Calculated properties

| formula | space group | case | theory | remark | result |
|---|---|---|---|---|---|
| Al3S4 | C2/m, #12 | - | DFT-LDA | - | density of states within about 0.2 eV of the Fermi energy 0.178 states/eV per atom |
| Pd5AuBi4 | Immm, #71 | at a pressure of 2 GPa | DFT (r2SCAN) | - | density of states within about 0.2 eV of the Fermi energy 0.432 states/eV per atom |
| BaPt3Cu2 | P6/mmm, #191 | - | DFT-LDA | - | density of states within about 0.2 eV of the Fermi energy 0.515 states/eV per atom; shear modulus (VRH average) 69.87 GPa; Young's modulus (Voigt–Reuss–Hill average) 183.1 GPa; elastic stiffness constant C11 253.8 GPa; elastic stiffness constant C12 112.7 GPa; elastic stiffness constant C13 112.7 GPa |
| PbSn2ZnSe4 | P4mm, #99 | - | SOGGA | - | density of states within about 0.2 eV of the Fermi energy 0.123 states/eV per atom |
| Fe3TlGe2 | P6/mmm, #191 | - | DFT (PBEsol) | not the ground state | density of states within about 0.2 eV of the Fermi energy 0.745 states/eV per atom; spin polarisation of the electronic states near the Fermi level -51.49 %; highest spin moment of any atom 1.504 μ_B; MAE per unit volume (positive for easy-axis anisotropy) -1.910 MJ/m³ |
| TiLi | P4/nmm, #129 | - | OFR2 | - | density of states within about 0.2 eV of the Fermi energy 0.859 states/eV per atom; mean carrier speed at the Fermi energy 2.628 10⁵ m/s |
| MoAs2 (molybdenum diarsenide) | Cmc21, #36 | (001) in-plane biaxial strain of +2% | sX-LDA | - | density of states within about 0.2 eV of the Fermi energy 0.122 states/eV per atom |
| InMn2Rh3 | P4/mmm | +1.6% uniaxial strain along [001], other dimensions held | LDA (VWN) | - | density of states within about 0.2 eV of the Fermi energy 0.652 states/eV per atom; spin polarisation of the electronic states near the Fermi level 74.65 %; highest spin moment of any atom 3.374 μ_B |
| Sc4PdNi3 | R-3m, #166 | (0001) in-plane biaxial strain of -2% | DFT (PBEsol) | - | density of states within about 0.2 eV of the Fermi energy 0.668 states/eV per atom; E(ε) − E(0) 8.224 meV per atom; avg. in-plane stress (+ = tension) -4.132 GPa |
| PuIr2Si2 | P4/nmm, #129 | uniaxially strained by +2.25% along [110] | hybrid DFT (HSE06) | not the ground state | density of states within about 0.2 eV of the Fermi energy 0.434 states/eV per atom; spin polarisation of the electronic states near the Fermi level 9.50 %; highest spin moment of any atom 4.801 μ_B |
| WSnS2Se2 | P-3m1, #164 | - | r2SCAN+rVV10 | - | density of states within about 0.2 eV of the Fermi energy 0.233 states/eV per atom |
| Ti3Ru2Fe | P4/mmm | at 6 GPa | MS2 | - | density of states within about 0.2 eV of the Fermi energy 0.231 states/eV per atom |
| HfVCr2N2 | Amm2, #38 | - | optB86b-vdW | - | density of states within about 0.2 eV of the Fermi energy 0.954 states/eV per atom; spin polarisation of the electronic states near the Fermi level 5.93 %; highest spin moment of any atom 0.680 μ_B |
| U2PdC2 | I4/mmm, #139 | - | DFT (r2SCAN) | - | density of states within about 0.2 eV of the Fermi energy 0.974 states/eV per atom; spin polarisation of the electronic states near the Fermi level 60.50 %; highest spin moment of any atom 1.370 μ_B |
| HfRh4In2Si | P4/mmm | - | HSEsol | - | density of states within about 0.2 eV of the Fermi energy 0.342 states/eV per atom |
| MnIr8 | I4/mmm, #139 | - | TPSS | - | density of states within about 0.2 eV of the Fermi energy 0.855 states/eV per atom; spin polarisation of the electronic states near the Fermi level 1.34 %; highest spin moment of any atom 3.002 μ_B |
| In2NSb | R3m, #160 | sheared by +3% between the [0001] and [11-20] axes | DFT (r2SCAN) | - | density of states within about 0.2 eV of the Fermi energy 0.277 states/eV per atom; mean carrier speed at the Fermi energy 5.096 10⁵ m/s; E(ε) − E(0) 0.978 meV per atom; shear stress component 0.430 GPa |
| NbV4Ni | F-43m | - | AM05 | - | density of states within about 0.2 eV of the Fermi energy 1.408 states/eV per atom |
| Ru2N | I41/amd, #141 | - | DFT-LDA | - | density of states within about 0.2 eV of the Fermi energy 1.186 states/eV per atom |
| Al5N3PBi | R3m, #160 | - | hybrid DFT (HSE06) | - | density of states within about 0.2 eV of the Fermi energy 0.115 states/eV per atom |
| MoNi5Al4 | P4/mmm, #123 | +1.5% (001) biaxial strain, out-of-plane dimension fixed | DFT (r2SCAN) | - | density of states within about 0.2 eV of the Fermi energy 0.619 states/eV per atom; E(ε) − E(0) 6.227 meV per atom; avg. in-plane stress (+ = tension) 5.688 GPa |
| CaLaFe4Ge4 | P4/mmm | - | DFT (r2SCAN) | - | density of states within about 0.2 eV of the Fermi energy 0.699 states/eV per atom; spin polarisation of the electronic states near the Fermi level -29.57 %; highest spin moment of any atom 2.433 μ_B |
| Hg3SnSe3Te | Amm2, #38 | - | DFT (PBEsol) | - | density of states within about 0.2 eV of the Fermi energy 0.290 states/eV per atom; shear modulus (VRH average) 23.52 GPa; Young's modulus (Voigt–Reuss–Hill average) 62.95 GPa; Poisson's ratio (Voigt–Reuss–Hill average) 0.338; longitudinal wave velocity of the polycrystalline aggregate 3.242 km s⁻¹; isotropic aggregate V_S 1.604 km s⁻¹ |
| RuCo4Ni5 | P3m1, #156 | - | TM | - | density of states within about 0.2 eV of the Fermi energy 1.244 states/eV per atom; spin polarisation of the electronic states near the Fermi level -61.47 %; highest spin moment of any atom 1.762 μ_B |